Simulation summary

formula  symmetry  method  result
CsSiON  No. 29  r²SCAN  magnetization M 0.00 μB per atom
Pt7Ir3Nb3Ta7  No. 25  PBE  bulk modulus B 247 GPa